- Ta2NbRu [P4/mmm]: r2SCAN+SOC D(E) averaged from about 0.4 eV below to about 0.4 eV above E_F 0.530 states/eV per atom
- CaPd2Sn [C2/m]: HISS D(E) averaged from about 0.4 eV below to about 0.4 eV above E_F 0.382 states/eV per atom
- CdZn₂Ir₃Sr₆ [Cm]: HISS D(E) averaged from about 0.4 eV below to about 0.4 eV above E_F 0.506 states/eV per atom, E_mix (ref. Sr₂IrZn and Sr₂IrCd, both R3m) -0.413 meV atom⁻¹
- AlTa₂ZrC₂ [P6₃/mmc]: BEEF-vdW D(E) averaged from about 0.4 eV below to about 0.4 eV above E_F 0.286 states/eV per atom
- SnNi₄Ag [F4̄3m]: rMS-RPBEl D(E) averaged from about 0.4 eV below to about 0.4 eV above E_F 1.067 states/eV per atom
- paramontroseite VO₂, [001], [100] shear strain component = +1.8%: r²SCAN D(E) averaged from about 0.4 eV below to about 0.4 eV above E_F 0.415 states/eV per atom, spin polarisation in the vicinity of the Fermi level 99.93 %, maximum site-projected spin moment 0.922 μB, E_strain 0.529 meV atom⁻¹, shear stress 0.899 GPa
- Pb₃Sn [R3m]: r²SCAN D(E) averaged from about 0.4 eV below to about 0.4 eV above E_F 0.225 states/eV per atom, polycrystalline shear modulus in the Voigt-Reuss-Hill approximation 12.22 GPa, E_VRH 32.53 GPa, elastic stiffness c11 50.32 GPa, elastic stiffness c12 23.42 GPa, elastic stiffness c13 22.01 GPa
- Pt₂In₃ [C2/m]: HSE D(E) averaged from about 0.4 eV below to about 0.4 eV above E_F 0.195 states/eV per atom
- Pb₂MgAs₂ [C2/m]: HSE D(E) averaged from about 0.4 eV below to about 0.4 eV above E_F 0.164 states/eV per atom
- YLaH₄ [P4/nmm], 2:2 superlattice: vdW-DF-C09 D(E) averaged from about 0.4 eV below to about 0.4 eV above E_F 0.264 states/eV per atom
- Pt₂FeZr [C2/m]: HSE D(E) averaged from about 0.4 eV below to about 0.4 eV above E_F 0.402 states/eV per atom, spin polarisation in the vicinity of the Fermi level -21.18 %, maximum site-projected spin moment 3.198 μB
- ordered Hf₀.₅Zr₀.₅RuSb [P4̄m2]: r2SCAN+SOC D(E) averaged from about 0.4 eV below to about 0.4 eV above E_F 1.031 states/eV per atom, E_mix (ref. HfRuSb and ZrRuSb, both F4̄3m) -0.361 meV atom⁻¹